Calculated properties

Within ωB97M-V/SMD//B3LYP-D4, the Si(OSiH3)(SiH3)2-H cluster (model of silicon's native oxide) with its Si-H bond oxidized by ClO⁻ in water (3 further explicit waters, etchant at 1 mol/L, multistep oxidation) (remark: this method missed its lab check; no saddle was found, so a constrained structure stands in for it) is found to have an electronic energy of the first transition state relative to the separated reactants (Si-O forms) of -42.0 kJ/mol.